Computed values

Task: estimate the HSE06+D3(BJ) result for ISe$_2$ [C2/m].
Answer: computed electronic band gap 1.06 eV

Task: estimate the DFT-HSE06 result for Ge$_3$PbTe$_4$ [Pm] (remark: doubtful: the cells may differ in a second way, such as a distortion that only some of them made, so their differences needn't come from the stated change).
Answer: computed electronic band gap 0.80 eV

Task: estimate the SG4 result for Se$_4$WZr [P2/m].
Answer: computed electronic band gap 0.00 eV

Task: estimate the DFT-PBEsol result for RuTa$_5$ [C2/m] (-1% biaxial strain in the (001) plane).
Answer: computed electronic band gap 0.00 eV

Task: estimate the DFT-PBEsol result for a free-standing 2D crystal of MgSSeSn (+1.5% biaxial strain in its plane).
Answer: computed electronic band gap 1.31 eV

Task: estimate the DFT-HSE06 result for Hg$_3$Te$_4$Zn [Amm2].
Answer: computed electronic band gap 0.32 eV

Task: estimate the LDA+SOC result for CuInSb [I4mm] (on the lattice of AgInSb).
Answer: computed electronic band gap 0.00 eV

Task: estimate the HISS result for Au$_6$Ge$_5$In$_2$Sn$_3$Sr$_4$ [Fmm2].
Answer: computed electronic band gap 0.00 eV

Task: estimate the HSEsol result for C8H7SbTe2 [P21].
Answer: computed electronic band gap 1.05 eV

Q: What does DFT-HSE06 give for Cr$_2$Ga [I4/mcm]?
A: The computed electronic band gap is 0.00 eV.

Task: estimate the DFT-r2SCAN result for Nb8Ru [I4/mmm] (+1% uniaxial strain along [100], other dimensions held).
Answer: computed electronic band gap 0.00 eV

Task: estimate the DD-RSH-CAM result for C$_{20}$H$_{14}$N$_2$O$_8$ [P$\bar{1}$] (at 2 GPa).
Answer: computed electronic band gap 4.01 eV